Calculated properties

CaHf15O31 in P1, triclinic / DFT (r2SCAN) / atomic volume 11.9 Å³/atom
ScHfNi2 in Fm-3m / DFT (r2SCAN) / lightness (L*) 68 / a* (CIELAB colour) -2 / b* value -3 / chroma (C*ab) 3